TiMg (110) surface (space group Pm-3m), 14.1 Å thick film | PW91 (remark: doubtful: it includes the strain energy of another functional's geometry) | surface energy γ 1.0 J/m2
zinc-blende GaP (110) surface (space group F-43m), 15.6 Å thick film | GGA-PBEsol (remark: doubtful: it includes the strain energy of another functional's geometry) | surface energy γ 0.9 J/m2 [measured: surface energy 0.94 J/m² ((110) face, fracture energy, fracture experiments)]